First-principles data

C-type Sc₂O₃, Al hopping between interstitial positions, path: the lowest for long-range travel, charge +3
functional: DFT-HSE06
remark: a rival form or path lies close; not checked against measurements
migration volume (positive if pressure raises the barrier): -2.4 Å³
slope of the migration barrier with tensile biaxial strain in the (001) plane (minimum over orientations): -17 meV/%
slope of the migration barrier with tensile biaxial strain in the (001) plane (maximum over orientations): 57 meV/%
slope of the migration barrier with tensile strain under uniaxial stress along [110] (minimum over orientations): -53 meV/%
slope of the migration barrier with tensile strain under uniaxial stress along [110] (maximum over orientations): 89 meV/%

HfSiO4 (I41/amd), As migration by the interstitial mechanism, path: the lowest for long-range travel, charge +3
functional: DFT-r2SCAN
remark: a rival form or path lies close; not checked against measurements
migration volume (positive if pressure raises the barrier): -1.4 Å³
slope of the migration barrier with tensile biaxial strain in the (001) plane: 96 meV/%
slope of the migration barrier with tensile strain under uniaxial stress along [100] (minimum over orientations): 26 meV/%
slope of the migration barrier with tensile strain under uniaxial stress along [100] (maximum over orientations): 65 meV/%

rock-salt TaC (Fm-3m), Au migration by the vacancy mechanism, path: the lowest for long-range travel, on Ta's site, paired with a vacancy of Ta
functional: DFT-r2SCAN
remark: a rival form or path lies close; not checked against measurements
migration volume (positive if pressure raises the barrier): 3.2 Å³
slope of the migration barrier with tensile biaxial strain in the (001) plane (minimum over orientations): -167 meV/%
slope of the migration barrier with tensile biaxial strain in the (001) plane (maximum over orientations): -48 meV/%
slope of the migration barrier with tensile strain under uniaxial stress along [100] (minimum over orientations): -98 meV/%
slope of the migration barrier with tensile strain under uniaxial stress along [100] (maximum over orientations): 4 meV/%

c-BN, P hopping between interstitial positions, path: the lowest for long-range travel, charge +1
functional: DFT-r2SCAN
remark: a rival form or path lies close; a doubtful electronic state; not checked against measurements
migration volume (positive if pressure raises the barrier): 1.5 Å³
slope of the migration barrier with tensile biaxial strain in the (001) plane (minimum over orientations): -172 meV/%
slope of the migration barrier with tensile biaxial strain in the (001) plane (maximum over orientations): 167 meV/%
slope of the migration barrier with tensile strain under uniaxial stress along [110] (minimum over orientations): -87 meV/%
slope of the migration barrier with tensile strain under uniaxial stress along [110] (maximum over orientations): 207 meV/%

rutile SnO₂ (P4₂/mnm), Ru hopping between interstitial positions, path: the lowest for long-range travel, charge +2
functional: DFT-r2SCAN
remark: a change of spin could lower the barrier; a rival form or path lies close; not checked against measurements
migration volume (positive if pressure raises the barrier): 3.6 Å³

α-quartz GeO₂, B hopping between interstitial positions, path: the lowest for long-range travel along one line, charge +3
functional: DFT-HSE06
remark: depends on the cell's size; a rival form or path lies close; not checked against measurements
migration volume (positive if pressure raises the barrier): 2.9 Å³
slope of the migration barrier with tensile biaxial strain in the (001) plane: 36 meV/%
slope of the migration barrier with tensile strain under uniaxial stress along [100] (minimum over orientations): -6 meV/%
slope of the migration barrier with tensile strain under uniaxial stress along [100] (maximum over orientations): 41 meV/%

GaP, Au hopping between interstitial positions, path: the lowest for long-range travel, charge +1
functional: DFT-r2SCAN
remark: a rival form or path lies close; not checked against measurements
migration volume (positive if pressure raises the barrier): -0.7 Å³
slope of the migration barrier with tensile biaxial strain in the (001) plane (minimum over orientations): -9 meV/%
slope of the migration barrier with tensile biaxial strain in the (001) plane (maximum over orientations): 11 meV/%
slope of the migration barrier with tensile strain under uniaxial stress along [110] (minimum over orientations): -61 meV/%
slope of the migration barrier with tensile strain under uniaxial stress along [110] (maximum over orientations): 52 meV/%

AlAs, C hopping between interstitial positions, path: the lowest for long-range travel, charge -2
functional: DFT-HSE06
remark: a rival form or path lies close; not checked against measurements
migration volume (positive if pressure raises the barrier): 6.8 Å³
slope of the migration barrier with tensile biaxial strain in the (001) plane (minimum over orientations): -40 meV/%
slope of the migration barrier with tensile biaxial strain in the (001) plane (maximum over orientations): -30 meV/%
slope of the migration barrier with tensile strain under uniaxial stress along [110] (minimum over orientations): -33 meV/%
slope of the migration barrier with tensile strain under uniaxial stress along [110] (maximum over orientations): -5 meV/%